Simulation summary

compound & symmetry & case & theory & remark & substitution energy [eV] \\
\hline
Mo2STe3 & P-6m2 & Fe substituting for Mo (site 1 of 3), 1 in 12 & r2SCAN & doubtful: it includes the strain energy of another functional's geometry & 2.42 \\
filled skutterudite LaRu4As12 & Im-3 & Sn substituting for As, 1 in 24 & HSE06 & - & 1.31 \\
CdSiP2 & No. 122 & tellurium-for-silicon substitution (TeSi), 1 in 10 & HSE06 & - & 3.54 \\
15R-ZnS & R3m & Te substituting for S (site 1 of 5), 1 in 15 & PBEsol & - & 1.28 \\
MgCoNi2N & No. 10 & carbon-for-nitrogen substitution (CN), 1 in 6 & r2SCAN & - & 0.41 \\
Ti2CN & No. 156 & tin-for-titanium substitution (SnTi) (site 1 of 6), 1 in 24 & HSE06 & - & 6.93 \\
ordered In0.5Al0.5P0.25Sb0.75 & No. 1 & arsenic-for-antimony substitution (AsSb) (site 1 of 3), 1 in 12 & SevenNet-l3i5 (machine-learned potential) & - & -0.34 \\
SiTe & - & Ga substituting for Si in a sheet, 1 in 18 & PET-OMAD-S (machine-learned potential) & - & -0.59 \\
Y2RhSi3 & P63/mmc & Hf substituting for Y (next to 12 Si), 1 in 8 & r2SCAN & - & 1.13 \\
ordered W0.5Mo0.5S0.5Se1.5 & No. 25 & antimony-for-sulfur substitution (SbS), 1 in 8 & LDA & doubtful: it includes the strain energy of another functional's geometry & 2.52 \\
Ga2Al4AsSb5 & No. 5 & germanium-for-antimony substitution (GeSb) (site 2 of 5), 1 in 15 & SOGGA & doubtful: it includes the strain energy of another functional's geometry & 0.69 \\
C40 CrSi2 & No. 180 & gold-for-silicon substitution (AuSi), 1 in 18 & AM05 & doubtful: it includes the strain energy of another functional's geometry & 2.59 \\
GeAs2Te4 & No. 166 & iridium-for-germanium substitution (IrGe), 1 in 4 & rVV10 & doubtful & 0.57 \\
2H-WSe2 & - & lithium-for-tungsten substitution (LiW), 1 in 18 & r2SCAN+D3(BJ) & doubtful & 2.99 \\
BaAu2Sn & P63/mmc & Ge substituting for Sn, 1 in 8 & MACE-MPA-0 (machine-learned potential) & - & 0.46 \\
InVO4-V & - & phosphorus-for-indium substitution (P_{In}), 1 in 4 & r2SCAN & - & -0.87 \\
Nb2AlSb3 & No. 115 & bismuth-for-antimony substitution (BiSb) (8-fold site), 1 in 24 & SevenNet-0 (machine-learned potential) & - & 1.25 \\
Cu2ZrTe3 & No. 12 & bismuth-for-tellurium substitution (BiTe) (next to 2 Cu and 2 Zr), 1 in 12 & N12 & doubtful: it includes the strain energy of another functional's geometry & 1.59 \\
HfCu2Al & P63/mmc & Sn substituting for Al, 1 in 8 & vdW-DF3-opt1 & doubtful: it includes the strain energy of another functional's geometry & 0.43 \\
CrRh2Se4 & P-1 & Ir substituting for Rh, 1 in 8 & HSE06 & doubtful: it includes the strain energy of another functional's geometry & 0.61 \\
La3Ir8In & Cm & Ag substituting for Ir (site 2 of 4), 1 in 24 & BEEF-vdW & doubtful: it includes the strain energy of another functional's geometry & 0.53 \\
M'-YTaO4 & No. 13 & lead-for-yttrium substitution (PbY), 1 in 4 & PBEsol & - & 7.88 \\
KYTe2 & No. 166 & antimony-for-tellurium substitution (SbTe), 1 in 14 & HSE06 & - & 2.74 \\
Ni2Ag2In5Bi & P3m1 & Pb substituting for In (6-fold site), 1 in 15 & HSE06 & - & 0.56 \\
orthorhombic Cu2GeSe3 & - & tin-for-selenium substitution (SnSe) (next to 2 Cu and 2 Ge), 1 in 15 & BEEF-vdW & doubtful: it includes the strain energy of another functional's geometry & 0.73 \\
NbSi & P213 & Ta substituting for Nb, 1 in 16 & r2SCAN & - & 0.03 \\
MnGa2S3Te & No. 1 & titanium-for-gallium substitution (TiGa) (site 1 of 2), 1 in 10 & PBEsol & - & -0.64 \\
Ca6PdAu5 & No. 12 & zirconium-for-calcium substitution (ZrCa) (next to 6 Au and 2 Pd), 1 in 18 & PET-MAD-S 1.6 (machine-learned potential) & - & 0.55 \\
A15 V3Ir & - & tin-for-iridium substitution (Sn_{Ir}), 1 in 8 & PBEsol & - & 1.93 \\
ZrRh3B & Pm-3m & Au substituting for Rh, 1 in 24 & r2SCAN+rVV10 & - & 2.71 \\
Sn2Ge3Si7 & No. 8 & aluminum-for-germanium substitution (AlGe) (next to 2 Ge and 2 Si), 1 in 9 & r2SCAN & - & 0.35 \\
Sr2Au & No. 140 & zinc-for-gold substitution (ZnAu), 1 in 8 & LDA & doubtful: it includes the strain energy of another functional's geometry & 1.53 \\